formula & space group & theory & result \\
\hline
NbMo2 & I4/mmm, No. 139 & r2SCAN meta-GGA & average Bader volume per Nb atom 14.9 Å3; average Bader volume per Mo atom 17.1 Å3 \\
LiRu2(P2O7)2 & P-1, No. 2 & r2SCAN meta-GGA & average Bader volume per Li atom 4.6 Å3; average Bader volume per Ru atom 11.2 Å3; average Bader volume per P atom 2.8 Å3; average Bader volume per O atom 15.3 Å3 \\